Calculated properties

- HgInAlS4 in #82: the Wannier-Mott model (on r2SCAN's masses and permittivity) (remark: by the Wannier-Mott model) calculated E_b of the optical-gap exciton 0.07 eV
- TlBa2NbO6 in #87: the Wannier-Mott model (on r2SCAN's masses and permittivity) (remark: by the Wannier-Mott model) calculated E_b of the optical-gap exciton 0.15 eV